crystal  symmetry  case  method  magnetic moment [μB/atom]
V2SSe3  Pmn21  +3% biaxial strain in the (001) plane, other dimensions held  HSE06  0.38